DFT results

According to r2SCAN-D4//ωB97X-D3(BJ), e + Se(OH)2 → OH + Se(OH)+ + 2e (dissociative ionization, gas phase) (remark: not checked against measurements) has a thermochemical threshold at 0 K of 11.88 eV.